Calculated properties

| compound | system | method | remark | result |
|---|---|---|---|---|
| Σ3 (112) symmetric tilt grain boundary about the [1-10] axis in CsCl-type NiAl, with Ti substituting for Al | number of solute atoms per unit GB area = 1.24 nm⁻² | LAK + Landauer transport | the same calculation in r2SCAN missed its lab check on pure metals' clean boundaries; may not be converged | solute-induced increase in specific grain boundary resistance 0.123 fΩ m²; specific resistance 0.429 fΩ m²; electron reflection coefficient R (mean) 31.0 %; G/A (Landauer) 0.7215 ×10¹⁵ S/m² |
| bcc-Mo Σ19 (116)[1-10] symmetric tilt grain boundary containing W | replacing Mo, 1.63 solute atoms per nm² | PBEsol + Landauer transport | the same calculation in r2SCAN missed its lab check on pure metals' clean boundaries; the solute hardly binds there; the solute's site lies off the boundary plane; may not be converged | solute-induced increase in specific grain boundary resistance 0.016 fΩ m²; specific resistance 0.836 fΩ m²; electron reflection coefficient R (mean) 51.5 %; G/A (Landauer) 0.6165 ×10¹⁵ S/m² |
| Ru-doped Σ5 (310)[001] symmetric tilt grain boundary in fcc Cu | replacing Cu, 2.47 solute atoms per nm² | PBEsol + Landauer transport | the same calculation in r2SCAN missed its lab check on pure metals' clean boundaries; what a magnetic solute adds depends strongly on the functional; the functionals differ on the solute's moment; may not be converged; its magnetic state is unsure | solute-induced increase in specific grain boundary resistance 0.295 fΩ m²; specific resistance 0.446 fΩ m²; electron reflection coefficient R (mean) 33.8 %; G/A (Landauer) 0.7590 ×10¹⁵ S/m² |
| S at the Σ5 (210)[001] symmetric tilt grain boundary in fcc Ir | substituting for Ir, 1.21 solute atoms per nm² | r2SCAN + Landauer transport | this method missed its lab check on pure metals' clean boundaries; may not be converged | solute-induced increase in specific grain boundary resistance 0.099 fΩ m²; specific resistance 0.555 fΩ m²; electron reflection coefficient R (mean) 53.2 %; G/A (Landauer) 0.9594 ×10¹⁵ S/m² |
| Mo solute at the Σ7(0001) twist GB in hcp Ru | replacing Ru, 2.26 solute atoms per nm² | PBEsol + Landauer transport | the same calculation in r2SCAN missed its lab check on pure metals' clean boundaries; may not be converged | solute-induced increase in specific grain boundary resistance 0.038 fΩ m²; specific resistance 0.663 fΩ m²; electron reflection coefficient R (mean) 52.6 %; G/A (Landauer) 0.7941 ×10¹⁵ S/m² |
| fcc Rh Σ3(111)[1-10] symmetric tilt GB (coherent twin) with N solute | interstitial segregant, 3.2 atoms/nm² of boundary | LAK + Landauer transport | the same calculation in r2SCAN missed its lab check on pure metals' clean boundaries; the solute hardly binds there; the solute's site lies off the boundary plane; may not be converged | solute-induced increase in specific grain boundary resistance 0.124 fΩ m²; specific resistance 0.191 fΩ m²; electron reflection coefficient R (mean) 29.9 %; G/A (Landauer) 1.565 ×10¹⁵ S/m² |
| Σ3 (111) symmetric tilt grain boundary about the [1-10] axis in CsCl-type RuAl, with Ni substituting for Ru | number of solute atoms per unit GB area = 3.24 nm⁻² | PBEsol + Landauer transport | the same calculation in r2SCAN missed its lab check on pure metals' clean boundaries; the solute hardly binds there; the solute's site lies off the boundary plane; may not be converged | solute-induced increase in specific grain boundary resistance -0.34 fΩ m²; specific resistance 1.15 fΩ m²; electron reflection coefficient R (mean) 61.5 %; G/A (Landauer) 0.5333 ×10¹⁵ S/m² |
| interstitial C at the (111) twin boundary in MnP-type NiSi | 0.88 solute atoms per nm² | r2SCAN + Landauer transport | this method missed its lab check on pure metals' clean boundaries; may not be converged | solute-induced increase in specific grain boundary resistance -0.070 fΩ m²; specific resistance 1.48 fΩ m²; electron reflection coefficient R (mean) 47.6 %; G/A (Landauer) 0.3210 ×10¹⁵ S/m² |
| Zn substituting for Al at the Σ5 (210)[001] symmetric tilt grain boundary in L12 Al3Sc | 2.68 solute atoms per nm² | r2SCAN + Landauer transport | this method missed its lab check on pure metals' clean boundaries; may not be converged | solute-induced increase in specific grain boundary resistance 0.33 fΩ m²; specific resistance 1.87 fΩ m²; electron reflection coefficient R (mean) 51.8 %; G/A (Landauer) 0.2774 ×10¹⁵ S/m² |
| interstitial C at the 31° (-5 -3 4)/(-3 2 1) asymmetric grain boundary in θ-CuAl2 | MLFF-screened site, rank 2 out of 95 counting from the most stable, areal solute concentration 0.91 atoms/nm² | PBEsol + Landauer transport | the same calculation in r2SCAN missed its lab check on pure metals' clean boundaries | solute-induced increase in specific grain boundary resistance 0.050 fΩ m²; specific resistance 0.981 fΩ m²; average electron reflection coefficient, incident from the (-5 -3 4) grain 49.8 %; average electron reflection coefficient, incident from the (-3 2 1) grain 48.2 %; G/A (Landauer) 0.4994 ×10¹⁵ S/m² |